Compound; Symmetry; Case; Method; Remark; Result
SnPbSeTe; P21/m; -1.2% biaxial strain in the (100) plane; DFT (PBEsol); -; mean in-plane stress, positive in tension -1.099 GPa
Au4MnO4; I-42m; -0.75% uniaxial strain along [001]; DFT (PBE); -; "lattice constant a 8.377 Å; lattice constant c 4.188 Å; density 10.25 g/cm³; mean distance to the nearest neighbour 1.982 Å; shortest distance from O to its first shell of neighbours 1.669 Å; longest distance from O to its first shell of neighbours 1.669 Å"
monoclinic Sn2Ge2SeTe3; Pm, No. 6; -; rev-vdW-DF2; -; calculated smallest direct gap 0.384 eV
EuGa2Al2; I4/mmm; -; DFT (PBE); doubtful; "density of states within about 0.2 eV of the Fermi level 0.463 states/eV per atom; spin polarisation near the Fermi level 34.95 %"
trigonal HfMo5N6; P-31m, No. 162; -; MACE-MPA-0 (machine-learned potential); without LO-TO splitting; highest zone-center phonon 623 cm-1
rhombohedral AlBNSb; R3m, No. 160; -; PET-OMat-S (machine-learned potential); -; volume 14.9 Å³/atom
tetragonal gallium antimonide (GaSb); P4/mmm, No. 123; -; PBE+D3(BJ); -; volume 23.7 Å³/atom
tetragonal Ba2ZrSnO6; P4/mmm, No. 123; -2% strain applied along the [110] axis; DFT (PBEsol); -; mean transverse strain 0.476 %